Calculated properties

Compound; Symmetry; Functional; Remark; E_f [eV per atom]
IrNi3Ag6Al2 intermetallic; No. 156; r2SCAN meta-GGA; -; 0.15
Pt2NiSi (platinum nickel silicide); No. 69; PET-OMat-S (machine-learned potential); -; -0.50
Co2Al2Cu3 intermetallic; No. 107; PET-OMat-S (machine-learned potential); -; -0.17
Sr4Cr2C (strontium chromium carbide); No. 141; MS-PBEl; "not the ground state; doubtful: it includes the strain energy of another functional's geometry"; 0.61
CaGaIn; P63/mmc; SevenNet-l3i5 (machine-learned potential); -; -0.42
Pb4Zn3Se7 (lead zinc selenide); No. 160; rMS-RPBEl; doubtful: it includes the strain energy of another functional's geometry; -0.33
Sc3AuIn2 intermetallic; No. 123; DFT-LDA; doubtful: it includes the strain energy of another functional's geometry; -0.63
MgSc3Pt2 intermetallic; No. 123; MS-PBEl; -; -0.87
VSi2C3; No. 8; optB86b-vdW; doubtful: it includes the strain energy of another functional's geometry; 0.00
Co2CuPtPd2Si6; Pm; DFT (PBEsol); doubtful: the cells may differ in a second way, such as a distortion that only some of them made, so their differences needn't come from the stated change; -0.37
Cu2Al3; I4/mmm; HSE06 hybrid DFT; -; -0.11
VSn2S4Se2; P-3m1; TM; doubtful: it includes the strain energy of another functional's geometry; -0.57
Ni6Au2SnPb11 intermetallic; No. 6; MACE-MPA-0 (machine-learned potential); -; 0.04
HfTi4W5 intermetallic; No. 123; DFT-LDA; -; 0.08
Sc3YGaN5; Imm2; DFT-LDA; doubtful: it includes the strain energy of another functional's geometry; -2.04
HfTi2Pt4Sb4 (hafnium titanium platinum antimonide); No. 39; DFT (PBEsol); doubtful: it relaxed to a cell whose proportions differ from the given one's by over 8%; -0.79